Simulation summary

Calculations on the reaction RuOF4* → RuF4* + O* on Ru(0001) precovered with 11.8 Si per nm² (1.02 nm² cell) with r2SCAN+rVV10//rev-vdW-DF2 (remark: the same calculation in rev-vdW-DF2 missed its lab check on clean surfaces' barriers; the layer has a lower arrangement that the search missed; the surface itself rearranges; no saddle was found on the path; further bonds break past the saddle) yield a maximum energy along the proposed reaction path, relative to the gas-phase reactant of -8.27 eV and a change in peak energy of the proposed reaction pathway from the clean surface, both referenced to the gas phase of -2.89 eV.